gaseous MoO2(NH2)(iPr-amd)⁻, doublet, anion of: amido(N,N'-diisopropylacetamidinato)dioxomolybdenum by ωB97X-D3(BJ) → Hirshfeld spin population on the NH2 ligand 0.06, Hirshfeld spin population on the N,N'-diisopropylacetamidinato ligand 0.09